RhVTe2 in P-3m1 was studied in r2SCAN+rVV10, where its largest atomic moment equals 2.34 μB, its magnetisation equals 0.00 T, its size of the spin polarisation at Fermi level equals 0.00 % and its lead of parallel spins over the best other order equals -10 meV per magnetic atom.
Within r2SCAN+rVV10, MnZrSe3 in R3c is found to have a largest atomic moment of 4.28 μB, a magnetisation of 0.00 T and a lead of parallel spins over the best other order of -72 meV per magnetic atom.
LiCa$_6$Ni$_5$N$_6$ in Pmmm, orthorhombic was studied in r²SCAN, where its largest atomic moment equals 0.68 μB, its magnetisation equals 0.00 T, its size of the spin polarisation at Fermi level equals 0.00 % and its lead of parallel spins over the best other order equals -19 meV per magnetic atom.
Within r²SCAN, FeRuSi in Cmcm, orthorhombic is found to have a largest atomic moment of 2.68 μB, a magnetisation of 0.90 T, a size of the spin polarisation at Fermi level of 50 % and a lead of parallel spins over the best other order of 21 meV per magnetic atom.
BaLa$_2$MnO$_6$ in Cmc2$_1$, orthorhombic was studied in r2SCAN+U, where its largest atomic moment equals 2.55 μB, its magnetisation equals 0.00 T and its lead of parallel spins over the best other order equals -8 meV per magnetic atom.
Within r2SCAN+U+rVV10, Bi$_2$CoSnO$_6$ in R$\bar{3}$m, rhombohedral is found to have a largest atomic moment of 2.60 μB, a magnetisation of 0.00 T and a lead of parallel spins over the best other order of -17 meV per magnetic atom.
Within r²SCAN, Li$_3$NbO$_3$ in R$\bar{3}$, rhombohedral is found to have a largest atomic moment of 0.20 μB and a magnetisation of 0.06 T.
BaSm$_2$MnHPO$_2$F$_2$ in R3m, rhombohedral was studied in r²SCAN (remark: 4f moments left out), where its largest atomic moment equals 3.29 μB, its magnetisation equals 0.00 T and its lead of parallel spins over the best other order equals -221 meV per magnetic atom.
Within r²SCAN, SrTcAs$_2$ in Imm2, orthorhombic (remark: the magnetic order is undecided) is found to have a largest atomic moment of 0.75 μB, a magnetisation of 0.10 T, a size of the spin polarisation at Fermi level of 12 % and a lead of parallel spins over the best other order of 0.0 meV per magnetic atom.
Within r²SCAN, CsMn2SbBr2 in Cm (remark: the magnetic order is undecided) is found to have a largest atomic moment of 4.35 μB, a magnetisation of 0.19 T, a size of the spin polarisation at Fermi level of 17 % and a lead of parallel spins over the best other order of -127 meV per magnetic atom.
UCo in Fd$\bar{3}$m, cubic was studied in r²SCAN, where its largest atomic moment equals 1.15 μB, its magnetisation equals 0.39 T and its size of the spin polarisation at Fermi level equals 95 %.
Within r²SCAN, Mg$_2$Cr$_5$C$_3$ in Pm, monoclinic (remark: the magnetic order is undecided) is found to have a largest atomic moment of 2.26 μB, a magnetisation of 0.59 T and a size of the spin polarisation at Fermi level of 47 %.
Within r²SCAN, Cr3CoB2 in Fmm2 (remark: the magnetic order is undecided) is found to have a largest atomic moment of 0.74 μB, a magnetisation of 0.00 T, a size of the spin polarisation at Fermi level of 0.00 % and a lead of parallel spins over the best other order of -2 meV per magnetic atom.
CeY$_2$Fe$_9$ in R$\bar{3}$m, rhombohedral was studied in r²SCAN, where its largest atomic moment equals 2.75 μB, its magnetisation equals 1.12 T and its size of the spin polarisation at Fermi level equals 57 %.
Mn$_3$SiBi$_2$ in P$\bar{6}$m2, hexagonal was studied in r2SCAN+rVV10, where its largest atomic moment equals 3.50 μB, its magnetisation equals 0.00 T, its size of the spin polarisation at Fermi level equals 0.00 % and its lead of parallel spins over the best other order equals -76 meV per magnetic atom.
AgInO(AsO$_4$) in P2$_1$/c, monoclinic was studied in r2SCAN+rVV10, where its largest atomic moment equals 0.42 μB, its magnetisation equals 0.00 T and its lead of parallel spins over the best other order equals -5 meV per magnetic atom.